Simulation summary

## ZnSe (F-43m) with 6.25% of the Se atoms replaced by Cl (1.4×10²¹ cm⁻³), periodic dopants in the neutral charge state, lattice vectors of the r2SCAN-relaxed undoped host, spin-orbit effects omitted
TASK on r2SCAN geometries results
remark: the same calculation in HSE06 missed its lab check; the sampled k-points may miss some valleys
εF − εv: 3.951 eV
increase in the optical gap ΔEg,opt: 1.276 eV
electron optical effective mass: 0.441 m₀
bare plasma energy: 2.07 eV

## heavily doped BP (F-43m) with 1.56% substitution of P by Te ([Te] = 6.7×10²⁰ cm⁻³), periodic dopants in the neutral charge state, lattice vectors of the r2SCAN-relaxed undoped host, spin-orbit effects omitted
HSE06 on r2SCAN geometries results
remark: this method missed its lab check
εF − εv: 2.109 eV
electron optical effective mass: 0.369 m₀
bare plasma energy: 1.58 eV

## Pmc21 MgZnO₂ doped with 1.3×10^21 cm^-3 F on O sites (3.12% substitution), ordered alloy, periodic array of neutral dopants, site beside 2 Mg and 2 Zn, at the undoped r2SCAN lattice, site symmetry m, no spin-orbit coupling
DFT-r2SCAN results
remark: the same calculation in HSE06 missed its lab check; another form is close in energy, and other methods may prefer it
εF − εv: 3.643 eV
increase in the optical gap ΔEg,opt: 0.998 eV
electron optical effective mass: 0.517 m₀
bare plasma energy: 1.88 eV

## cubic ZnS (F-43m) with I/(I+S) = 1.56% (4.0×10²⁰ cm⁻³), periodic dopants in the neutral charge state, lattice vectors of the r2SCAN-relaxed undoped host, spin-orbit effects omitted
LAK on r2SCAN geometries results
remark: the same calculation in HSE06 missed its lab check
εF − εv: 3.859 eV
increase in the optical gap ΔEg,opt: 0.731 eV
electron optical effective mass: 0.379 m₀
bare plasma energy: 1.21 eV

## substitutionally Sb-doped MgZnO₂ (Pmc21), Sb_Mg on 3.12% of the Mg sites, 6.6×10²⁰ cm⁻³, ordered alloy, periodically repeated neutral dopants, lattice constants fixed at the undoped r2SCAN values, no SOC
LAK on r2SCAN geometries results
remark: the same calculation in HSE06 missed its lab check
εF − εv: 3.597 eV
increase in the optical gap ΔEg,opt: 0.748 eV
electron optical effective mass: 0.516 m₀
bare plasma energy: 1.33 eV

## Zn₂SnO₄ (P₄₁₂₂) doped with 1.5×10^21 cm^-3 Ga on Zn sites (6.25% substitution), periodically repeated neutral dopants, site with 6 O neighbors and point symmetry 2, r2SCAN lattice constants of the pristine host, no SOC
TASK on r2SCAN geometries results
remark: the same calculation in HSE06 missed its lab check; another form is close in energy, and other methods may prefer it
εF − εv: 4.107 eV
increase in the optical gap ΔEg,opt: 1.213 eV
electron optical effective mass: 0.485 m₀
bare plasma energy: 2.10 eV

## wurtzite CdS (P63mc) with I on 1.39% of the S sites (2.8×10²⁰ cm⁻³), periodic array of neutral dopants, at the undoped r2SCAN+rVV10 lattice, no spin-orbit coupling
DFT-r2SCAN results
remark: the same calculation in HSE06 missed its lab check
εF − εv: 2.334 eV
increase in the optical gap ΔEg,opt: 0.766 eV
electron optical effective mass: 0.305 m₀
bare plasma energy: 1.12 eV

## ZnO (space group P63mc) with 1.39% Lu occupancy of the Zn sites (5.9×10²⁰ Lu atoms per cm³), periodic dopants in the neutral charge state, lattice vectors of the r2SCAN-relaxed undoped host, spin-orbit effects omitted
DFT-r2SCAN results
remark: the same calculation in HSE06 missed its lab check
εF − εv: 2.108 eV
increase in the optical gap ΔEg,opt: 0.963 eV
electron optical effective mass: 0.397 m₀
bare plasma energy: 1.43 eV

## cubic ZnS (F-43m) with Br/(Br+S) = 1.56% (4.0×10²⁰ cm⁻³), periodic dopants in the neutral charge state, lattice vectors of the r2SCAN-relaxed undoped host, spin-orbit effects omitted
DFT-r2SCAN results
remark: the same calculation in HSE06 missed its lab check
εF − εv: 3.413 eV
increase in the optical gap ΔEg,opt: 0.771 eV
electron optical effective mass: 0.362 m₀
bare plasma energy: 1.23 eV

## InN (P63mc) with Te on 6.25% of the N sites (2.0×10²¹ cm⁻³), periodic array of neutral dopants, at the undoped r2SCAN lattice, no spin-orbit coupling
LAK on r2SCAN geometries results
remark: the same calculation in HSE06 missed its lab check
εF − εv: 2.020 eV
increase in the optical gap ΔEg,opt: 1.931 eV
electron optical effective mass: 0.573 m₀
bare plasma energy: 2.20 eV

## GaP (F-43m) with Sn on 3.12% of the Ga sites (7.7×10²⁰ cm⁻³), periodic array of neutral dopants, at the undoped r2SCAN lattice, no spin-orbit coupling
HSE06 on r2SCAN geometries results
remark: this method missed its lab check; the sampled k-points may miss some valleys
εF − εv: 2.433 eV
electron optical effective mass: 0.429 m₀
bare plasma energy: 1.57 eV

## Zn₂SnO₄ (P₄₁₂₂) doped with 1.5×10^21 cm^-3 Zr on Zn sites (6.25% substitution), periodically repeated neutral dopants, site with 6 O neighbors and point symmetry 2, r2SCAN lattice constants of the pristine host, no SOC
HSE06 on r2SCAN geometries results
remark: this method missed its lab check; another form is close in energy, and other methods may prefer it
εF − εv: 4.971 eV
increase in the optical gap ΔEg,opt: 1.746 eV
electron optical effective mass: 0.590 m₀
bare plasma energy: 2.69 eV

## heavily doped BP (F-43m) with 1.56% substitution of B by Ge ([Ge] = 6.7×10²⁰ cm⁻³), periodic dopants in the neutral charge state, lattice vectors of the r2SCAN-relaxed undoped host, spin-orbit effects omitted
TASK on r2SCAN geometries results
remark: the same calculation in HSE06 missed its lab check
εF − εv: 1.601 eV
electron optical effective mass: 0.350 m₀
bare plasma energy: 1.62 eV

## heavily doped InSb (F-43m) with 6.25% substitution of Sb by Te ([Te] = 9.0×10²⁰ cm⁻³), periodic dopant array, charge state q = 0, cell fixed to the undoped r2SCAN+rVV10 lattice, no SOC
TASK on r2SCAN geometries results
remark: the same calculation in HSE06 missed its lab check; the sampled k-points may miss some valleys
εF − εv: 1.521 eV
increase in the optical gap ΔEg,opt: 1.215 eV
electron optical effective mass: 0.221 m₀
bare plasma energy: 2.37 eV

## InGaZnO₄ (space group R3m) doped with 1.4×10²¹ cm⁻³ Re on 11.1% of the In sites, host crystal with unmixed Ga and Zn layers at its undoped r2SCAN lattice constants, regularly spaced neutral dopants, without spin-orbit effects
LAK on r2SCAN geometries results
remark: the same calculation in HSE06 missed its lab check
εF − εv: 3.261 eV
increase in the optical gap ΔEg,opt: 1.292 eV
electron optical effective mass: 0.497 m₀
bare plasma energy: 1.95 eV

## Zn₂SnO₄ (P₄₁₂₂) doped with 1.5×10^21 cm^-3 Si on Zn sites (6.25% substitution), periodically repeated neutral dopants, site with 4 O neighbors and point symmetry 2, r2SCAN lattice constants of the pristine host, no SOC
HSE06 on r2SCAN geometries results
remark: this method missed its lab check; another form is close in energy, and other methods may prefer it
εF − εv: 4.832 eV
increase in the optical gap ΔEg,opt: 1.607 eV
electron optical effective mass: 0.564 m₀
bare plasma energy: 2.75 eV

## heavily doped InSb (F-43m) with 3.12% substitution of In by Si ([Si] = 4.5×10²⁰ cm⁻³), periodic dopant array, charge state q = 0, cell fixed to the undoped r2SCAN+rVV10 lattice, no SOC
DFT-r2SCAN results
remark: the same calculation in HSE06 missed its lab check; the Fermi level is uncertain; the doped cell's gap is inverted; the sampled k-points may miss some valleys
εF − εv: 0.999 eV
increase in the optical gap ΔEg,opt: 0.967 eV

## heavily doped AlP (F-43m) with 3.12% substitution of P by Te ([Te] = 7.6×10²⁰ cm⁻³), periodic dopants in the neutral charge state, lattice vectors of the r2SCAN-relaxed undoped host, spin-orbit effects omitted
LAK on r2SCAN geometries results
remark: the same calculation in HSE06 missed its lab check; the Fermi level is uncertain
εF − εv: 2.672 eV

## heavily doped InSb (F-43m) with 3.12% substitution of Sb by S ([S] = 4.5×10²⁰ cm⁻³), periodic dopant array, charge state q = 0, cell fixed to the undoped r2SCAN+rVV10 lattice, no SOC
TASK on r2SCAN geometries results
remark: the same calculation in HSE06 missed its lab check; the Fermi level is uncertain; the sampled k-points may miss some valleys
εF − εv: 1.341 eV
increase in the optical gap ΔEg,opt: 1.033 eV

## Zn2SnO4 (P4122) with W on 6.25% of the Sn sites (7.7×10²⁰ cm⁻³), periodic array of neutral dopants, at the undoped r2SCAN lattice, no spin-orbit coupling
LAK on r2SCAN geometries results
remark: the same calculation in HSE06 missed its lab check; dopant states pin the Fermi level, so the carrier count is an estimate
εF − εv: 3.138 eV
increase in the optical gap ΔEg,opt: 0.865 eV

## α-Ga₂O₃ (R-3c) containing 2.6×10²¹ cm⁻³ substitutional Nb on Ga sites (6.25% site fraction), periodic dopants in the neutral charge state, lattice vectors of the r2SCAN-relaxed undoped host, spin-orbit effects omitted
DFT-r2SCAN results
remark: the same calculation in HSE06 missed its lab check; the band is ill-defined, so it's taken as rigid; dopant states pin the Fermi level, so the carrier count is an estimate
εF − εv: 4.062 eV

## Sb_Ti-doped TiO₂ anatase (I41/amd) at 3.12% Ti-site occupancy (9.1×10^20 cm^-3), periodic dopants in the neutral charge state, lattice vectors of the r2SCAN-relaxed undoped host, spin-orbit effects omitted
LAK on r2SCAN geometries results
remark: the same calculation in HSE06 missed its lab check
εF − εv: 3.153 eV
electron optical effective mass: 0.941 m₀
bare plasma energy: 1.16 eV

## Zn₂SnO₄ (P₄₁₂₂) with Sb/(Sb+Zn) = 3.12% (7.7×10²⁰ cm⁻³), periodically repeated neutral dopants, site with 4 O neighbors and point symmetry 2, r2SCAN lattice constants of the pristine host, no SOC
DFT-r2SCAN results
remark: the same calculation in HSE06 missed its lab check; the Fermi level is uncertain
εF − εv: 3.076 eV
increase in the optical gap ΔEg,opt: 1.066 eV

## heavily doped ZnSe (F-43m) with 3.12% substitution of Se by I ([I] = 6.9×10²⁰ cm⁻³), periodic dopants in the neutral charge state, lattice vectors of the r2SCAN-relaxed undoped host, spin-orbit effects omitted
DFT-r2SCAN results
remark: the same calculation in HSE06 missed its lab check; the sampled k-points may miss some valleys
εF − εv: 3.024 eV
increase in the optical gap ΔEg,opt: 1.296 eV
electron optical effective mass: 0.393 m₀
bare plasma energy: 1.55 eV